Calculated properties

Crystal & Symmetry & Case & Theory & Remark & Result & experimental value \\
\hline
Sc3MoSn2N2 & P3m1 & - & optB88-vdW & - & density of states within about 0.2 eV of the Fermi energy 0.353 states/eV per atom & - \\
CaAu2AlS4 & No. 121 & - & HSEsol+SOC & - & density of states within about 0.2 eV of the Fermi energy 0.236 states/eV per atom & - \\
Sr2LuWO6 & No. 12 & shear strain of +4.5% between the [100] and [010] directions & hybrid DFT (HSE06) & - & density of states within about 0.2 eV of the Fermi energy 0.313 states/eV per atom; energy relative to the unstrained structure 3.371 meV per atom; shearing stress 1.918 GPa & - \\
SrNiAuCd & No. 160 & +3% (11-20) biaxial strain & DFT-LDA & - & density of states within about 0.2 eV of the Fermi energy 0.471 states/eV per atom; Fermi-surface average of v_F 5.261 10⁵ m/s; mean in-plane stress σ_∥ (positive = tensile) 2.268 GPa & - \\
Sn2Cd2SSe3 & R3m & on the lattice of Sn2Ge2SSe3 & DFT (PBEsol) & doubtful: it relaxed to a cell whose proportions differ from the given one's by over 8% & density of states within about 0.2 eV of the Fermi energy 0.046 states/eV per atom & - \\
MnMo4 & R-3m & - & DFT (r2SCAN) & not the ground state & density of states within about 0.2 eV of the Fermi energy 0.815 states/eV per atom; spin polarization P close to the Fermi level 41.82 %; highest spin moment of any atom 3.435 Bohr magnetons & - \\
NiCu2Al3 & P-3m1 & - & rSCAN & - & density of states within about 0.2 eV of the Fermi energy 0.181 states/eV per atom & - \\
Ga3B2NAs4 & No. 160 & - & SCAN+rVV10 & - & density of states within about 0.2 eV of the Fermi energy 0.059 states/eV per atom & - \\
HfPtAg & No. 107 & - & PBEsol+SOC & - & density of states within about 0.2 eV of the Fermi energy 0.349 states/eV per atom & - \\
BaZnGaSn2 & No. 119 & - & hybrid DFT (HSE06) & - & density of states within about 0.2 eV of the Fermi energy 0.178 states/eV per atom & - \\
ordered Al0.5In0.5GaNAs & No. 6 & +4.5% (001) biaxial strain & PBEsol+D3(BJ) & - & density of states within about 0.2 eV of the Fermi energy 0.025 states/eV per atom & - \\
PtMn & No. 221 & same cell size and shape as NiMn & DFT (r2SCAN) & - & density of states within about 0.2 eV of the Fermi energy 0.494 states/eV per atom; Fermi-surface average of v_F 6.500 10⁵ m/s; spin polarization P close to the Fermi level -47.16 %; highest spin moment of any atom 3.929 Bohr magnetons & unstrained PtMn (ordered): ordered moment = 4.3 μB (for Mn, neutron diffraction) \\